First-principles data

According to DFT (LDA), Au4Sn3GeAs4 (space group P1, No. 1) (remark: doubtful: it includes the strain energy of another functional's geometry) has a formation energy referenced to the C2 phases of AuSnAs and AuGeAs of 7.012 meV atom⁻¹. According to DFT (LDA), Au2SnGeAs2 (space group P1) (remark: doubtful: it includes the strain energy of another functional's geometry) has a formation energy referenced to the C2 phases of AuSnAs and AuGeAs of 10.82 meV atom⁻¹.